crystal	case	functional	remark	stable charge state at the VBM of amorphous InGaZnO4 [e]	stable charge q with the Fermi energy at the amorphous InGaZnO4 conduction-band edge [e]
an O vacancy with added 2 H near the interface of amorphous SiO2 on amorphous InGaZnO4 (model 2)	5.7 Å into the amorphous SiO2 from interface 1	TASK	one site in one model; shallow levels aren't counted; the passivant doesn't stay bonded at the defect; includes a wider rearrangement of the stack; its depth differs with its charge	4	0.00